We ran DFT (PBE) on a neutral Ti vacancy defect (Vac_Ti) in orthorhombic BaTiO3 (under -2.4% of biaxial strain in the (001) plane, 30-atom cell) (remark: doubtful) and found that its total magnetic moment per cell is 3.969 μ_B and its maximum site-projected spin moment is 0.468 μ_B.
When V substituting for Mo in MoO3-II (space group P21/m) (1 in 8) is calculated with LDA+U (remark: doubtful), the total magnetic moment per cell is 0.279 μ_B and the maximum site-projected spin moment is 0.091 μ_B.
When Ga-site Si (Si_Ga) (site 3 of 4) in Ga4Se3S (space group P3m1) (25% Si) is calculated with DFT-LDA (remark: doubtful), the total magnetic moment per cell is 0.204 μ_B and the maximum site-projected spin moment is 0.035 μ_B.
We ran PBE+D3(BJ) on C substituting for N (site 3 of 4) in Ga3AlN4 (space group P3m1) (1 in 16) (remark: doubtful) and found that its total magnetic moment per cell is 0.449 μ_B and its maximum site-projected spin moment is 0.266 μ_B.
When Mo-site Re (Re_Mo) in TaMoCo6 (space group P4/mmm) (1 in 4) is calculated with DFT (PBE) (remark: doubtful), the total magnetic moment per cell is 6.318 μ_B.
When O-site P (P_O) (site 2 of 2) in HfTiSi2O8 (space group I-4m2) (1 in 24) is calculated with DFT-LDA, the total magnetic moment per cell is 1 μ_B and the maximum site-projected spin moment is 0.318 μ_B.
We ran DFT (PBE) on Sb substituting for Si (site 1 of 2) in TiSiC2 (space group P3m1) (1 in 8) and found that its total magnetic moment per cell is 1 μ_B and its maximum site-projected spin moment is 0.088 μ_B.
We ran DFT-LDA on a neutral P vacancy defect (Vac_P) (site 4 of 5) in In2Ga2AlP5 (space group Cm) (30-atom cell) (remark: doubtful) and found that its total magnetic moment per cell is 0.350 μ_B and its maximum site-projected spin moment is 0.022 μ_B.